First-principles data

compound & case & theory & remark & result \\
\hline
CoCp(CO)2 adsorbed on Si(111), with one Cl on each top Si atom & coverage 0.87 per nm², intact & r²SCAN+rVV10 & not checked against measurements & adsorption energy, defined as E(adsorbate/surface) − E(surface) − E(free adsorbate) -0.44 eV \\
SiH2Cl2 adsorbed on Co/Si-terminated CoSi(100) precovered with 3.4 CH2CHCH2 per nm² & 1.17 nm² cell & optB88-vdW//rev-vdW-DF2 & the same calculation in rev-vdW-DF2 missed its lab check on clean surfaces; the layer rearranges into a higher form than its reference, and a lower one may exist; an adsorbed state may be short-lived; it may split as it lands & energy of adsorption (negative = exothermic) -1.02 eV; ΔE_ads relative to the clean surface (positive = weaker adsorption) 0.58 eV \\